Q: What does DFT (PBE) give for a neutral missing Ca atom (V_Ca) in CaMnSi (P4/nmm, #129) (24-atom host supercell)?
A: The mean outward displacement of first-shell atoms from the defect site is -0.012 Å and the largest atomic shift in the host crystal is 0.154 Å.

Task: estimate the DFT (PBEsol) result for a thin (001)-oriented layer of MgAg₂ (thickness ≈ 10 Å, indexed as {0001} in the underlying hexagonal cell, Sn substituted for the outermost Ag).
Answer: work function Φ 3.86 eV

Q: What does BLYP give for the (001) surface of rock-salt ScC (Fm-3m) (9.3 Å film) (remark: doubtful: it includes the strain energy of another functional's geometry)?
A: The surface formation energy is 1.09 J m⁻².

Q: What does optB88-vdW give for the (110) surface of Pb2SSe (P4/mmm) (12.0 Å film)?
A: The CBM depth below vacuum is 3.63 eV.

Q: What does DFT (PBEsol) give for an isolated sheet of ordered Al₀.₃₇₅Ga₀.₆₂₅Te₀.₂₅Se₀.₂₅S₀.₅?
A: The calculated band gap is 1.63 eV.

Task: estimate the DFT (PBE) result for the (112̄0) surface of ordered Ga₀.₅Al₀.₅N (P3m1, #156) (7.9-Å-thick slab).
Answer: CBM depth below vacuum 3.50 eV

Q: What does optB88-vdW give for As on the P site (As_P) (3-fold site) in Au₂P₃ (C2/m, #12) (8.33% As substitution)?
A: The calculated gap between the highest occupied and lowest unoccupied levels is 0.000 eV.

Q: What does PBE+D3(BJ) give for an isolated sheet of CuGaO₂ (remark: doubtful)?
A: The work function Φ is 4.89 eV.

Task: estimate the DFT (PBE) result for the (112̄0) surface of δ-WN (P6̄m2, #187) (7.1-Å-thick slab).
Answer: density of states within about 0.2 eV of the Fermi energy 0.620 states/eV per atom

Q: What does DFT (PBEsol) give for CuZn₂As₂O₈ (P1̄, #2)?
A: The calculated band gap is 0.64 eV.

Task: estimate the DFT (PBE) result for the (010) surface of PtNiGe₂ (P2₁/m, #11) (3.6-Å-thick slab).
Answer: density of states within about 0.2 eV of the Fermi energy 0.484 states/eV per atom

Q: What does DFT (PBE) give for a neutral C-on-N antisite defect (C_N) in TiHfCN (R3m, #160) (28-atom host supercell)?
A: The mean outward displacement of first-shell atoms from the defect site is -0.012 Å and the largest atomic shift in the host crystal is 0.020 Å.